| Compound | Symmetry | System | Theory | Remark | Axial hyperfine parameter b of ⁹¹Zr (defined by A∥ = a + 2b) [MHz] |
|---|---|---|---|---|---|
| m-ZrO2 | - | (Al_Zr + Ga_Zr) complex, charge -1, spin 1/2, about C1 symmetry, nucleus: Zr with 7 O at 2.05 to 2.35 Å, 4.89 Å from the atom with the most spin | PBEsol on HSE06 geometries | this charge is never the stable one; the isotropic part lacks core polarization | -0.49 |
| ordered Hf0.5Zr0.5O2 | Pc, no. 7 | Fe_Hf, polar orthorhombic phase, Hf and Zr in alternate (001) planes, charge +1, spin 5/2, about C1 symmetry, nucleus: Zr with 7 O at 2.03 to 2.25 Å, 3.31 Å from the atom with the most spin | r2SCAN on HSE06 geometries | hardly checked against measurements for such a metal; a lower, rearranged state exists; the isotropic part lacks core polarization; in a test radical the isotropic part was over 25% off the all-electron value | -0.38 |